Computed values

With r2SCAN meta-GGA, we obtain for interstitial O in kotulskite (PdTe) [P63/mmc] an E_bind (single O interstitial) of 0.03 eV, an excess volume of the cell with one added O atom over the pristine cell of 14.8 Å³ and a change in total cell magnetisation on addition of one oxygen atom of 0.00 μB. Calculations on Sr6Nb2O11 [P1, no. 1] with r2SCAN meta-GGA yield a calculated direct band gap of 4.10 eV.